DFT results

MgPt₂Ni (P4/mmm), neutral O at an interstitial site, 32-atom cell, from the pure elements by r2SCAN meta-GGA => E_form 1.9 eV
ZrTi₂VSi₈ (Amm2), neutral missing Si atom (next to 8 Si, 2 Ti, 1 V and 1 Zr), 36-atom cell, from the pure elements by r2SCAN meta-GGA => E_form 0.8 eV
MgMn2Cl6 (C2/m), neutral Cu interstitial, 36-atom cell, from the pure elements by optB88-vdW (remark: not the ground state; doubtful: it includes the strain energy of another functional's geometry) => E_form 2.2 eV
NbMo₃ (P4/mmm), neutral missing Nb atom, 32-atom cell, Nb-rich by r2SCAN meta-GGA => E_form 4.6 eV
MgGa₂SnN₄ (Pm), neutral O at an interstitial site, 32-atom cell, from the pure elements by HSE06 hybrid DFT => E_form 0.7 eV
Rh₃Ga₄ (R3̄m), neutral missing Ga atom (11-fold site), 28-atom cell, Rh-rich by DFT (PBEsol) => E_form 1.2 eV
Rb2Mo3As3 (P-6m2), neutral Mo-on-As antisite (site 1 of 2), 32-atom cell, from the pure elements by HSE06 hybrid DFT (remark: doubtful: it includes the strain energy of another functional's geometry) => E_form 4.2 eV
TiSnPtS₆ (Cm), neutral missing S atom (next to 2 Pt and 1 Ti), 27-atom cell, from the pure elements by HSE06 hybrid DFT (remark: doubtful: it includes the strain energy of another functional's geometry) => E_form 1.7 eV
Y₄As₃Te (P6₃/mmc), neutral missing As atom (site 2 of 2), 48-atom cell, from the pure elements by HSE06 hybrid DFT (remark: doubtful: it includes the strain energy of another functional's geometry) => E_form 4.4 eV
Y4PdS2 (Cmcm), neutral Pd vacancy, 28-atom cell, from the pure elements by DFT (PBEsol) (remark: doubtful: it relaxed to a cell whose proportions differ from the given one's by over 8%) => E_form 2.5 eV
Cs₂TlTiCl₆ (R3̄), neutral missing Cs atom, 30-atom cell, from the pure elements by PET-OMat-S (machine-learned potential) => E_form 2.5 eV
Hf₂ZrS₂Se₄, neutral S-on-Se antisite (next to 2 Hf and 1 Zr) in a sheet, 27-atom cell, from the pure elements by PET-OMat-S (machine-learned potential) => E_form -0.3 eV
ordered Zr₀.₅Ti₀.₅O₂ (I4₁md), neutral missing Zr atom, 36-atom cell, from the pure elements by SevenNet-l3i5 (machine-learned potential) => E_form 15.1 eV
lanthanum scandium oxide (P2₁/m), neutral missing La atom, 30-atom cell, from the pure elements by HSE06 hybrid DFT => E_form 14.2 eV
PbZrO3 (P21/c), neutral O vacancy (next to 3 Zr), 40-atom cell, from the pure elements by MACE-MPA-0+D3(BJ) (machine-learned potential) => E_form 5.5 eV
Mg₃Zn₄S₇ (Cm), neutral missing Zn atom (site 3 of 4), 42-atom cell, from the pure elements by BLYP (remark: doubtful: it includes the strain energy of another functional's geometry) => E_form 4.2 eV
Zr₆C₅ (C2/m), neutral B at an interstitial site, 33-atom cell, C-rich by DFT-LDA (remark: doubtful: it includes the strain energy of another functional's geometry) => E_form -0.3 eV
Mg₃HfCo₈ (P3m1), neutral Mg-on-Co antisite (site 3 of 4), 36-atom cell, from the pure elements by DFT (PBEsol) => E_form 1.0 eV
Ra2IrNiO6 (Fm-3m), neutral O vacancy, 30-atom cell, from the pure elements by r2SCAN+rVV10 (remark: doubtful: it includes the strain energy of another functional's geometry) => E_form 3.2 eV
CaCo2SiP (I4mm), neutral Si vacancy, 25-atom cell, from the pure elements by DFT-LDA (remark: doubtful: it includes the strain energy of another functional's geometry) => E_form 3.1 eV
TaNbAgS₄, neutral missing Nb atom in a sheet, 28-atom cell, from the pure elements by HSE06 hybrid DFT (remark: doubtful: it includes the strain energy of another functional's geometry) => E_form 5.3 eV
Ga₇P₂As₂Sb₃ (Cm), neutral Sb-on-P antisite (site 2 of 2), 28-atom cell, from the pure elements by r2SCAN meta-GGA => E_form 0.6 eV
La₅Ge₂Te (Fmmm), neutral missing Te atom, 32-atom cell, from the pure elements by PET-OMat-S (machine-learned potential) => E_form 3.8 eV
Pb3SnSSe3 (R3m), neutral Pb vacancy (site 2 of 3), 32-atom cell, from the pure elements by r2SCAN meta-GGA => E_form 1.6 eV